DFT results

[r2SCAN meta-GGA] LiGe3P3 in Pmc21: enthalpy of formation = -0.2 eV/atom
[r2SCAN+rVV10] PdLi2F6 in P4_2/mnm: enthalpy of formation = -2.3 eV/atom
[r2SCAN meta-GGA] Pd9TiLa2 in P4/mmm: enthalpy of formation = -0.7 eV/atom
[r2SCAN+rVV10] Sr2Sc2Sn2O in I4/mmm: enthalpy of formation = -1.6 eV/atom
[r2SCAN meta-GGA] W2CuYBa4O12 in P4/mmm: enthalpy of formation = -2.9 eV/atom
[r2SCAN meta-GGA] ScGaN2 in P3m1: enthalpy of formation = -1.2 eV/atom
[r2SCAN meta-GGA] Ga2Au4Na in P2_1/c: enthalpy of formation = -0.3 eV/atom
[r2SCAN meta-GGA] UVC2 in R-3m: enthalpy of formation = -0.4 eV/atom
[r2SCAN meta-GGA] Ag4ZnGa in Pnma: enthalpy of formation = 0.0 eV/atom
[r2SCAN+rVV10] C4N5S3 in P-1: enthalpy of formation = 0.3 eV/atom
[r2SCAN meta-GGA] ZrSc7B16 in P6/mmm: enthalpy of formation = -0.9 eV/atom
[r2SCAN+rVV10] KCuPdSe5 in P21/m: enthalpy of formation = -0.5 eV/atom
[r2SCAN meta-GGA] HfAu in P4/nmm: enthalpy of formation = -0.6 eV/atom
[r2SCAN+rVV10] CuZnAuSnSe4 in I-4: enthalpy of formation = -0.4 eV/atom
[r2SCAN meta-GGA] MgSnB2O6 in R-3: enthalpy of formation = -2.5 eV/atom
[r2SCAN meta-GGA] AlGa7O12 in P-1: enthalpy of formation = -2.2 eV/atom
[r2SCAN meta-GGA] NbAs in Fm-3m: enthalpy of formation = -0.3 eV/atom
[r2SCAN meta-GGA] WSc2O6 in P4_2/mnm: enthalpy of formation = -3.2 eV/atom
[r2SCAN meta-GGA] Ho3Te2 in Pnma: enthalpy of formation = -1.2 eV/atom
[r2SCAN meta-GGA] spinel ZnY2S4: enthalpy of formation = -1.9 eV/atom
[r2SCAN meta-GGA] TbNaSe2 in R-3m: enthalpy of formation = -2.0 eV/atom
[r2SCAN meta-GGA] PaRbO3 in Pm-3m: enthalpy of formation = -3.4 eV/atom
[r2SCAN+rVV10] BiNa3O4 in P2/c: enthalpy of formation = -1.6 eV/atom; vs observed: formation enthalpy -288 kcal/mol (298 K)
[r2SCAN meta-GGA] ZnBaOS in P6_3mc: enthalpy of formation = -2.0 eV/atom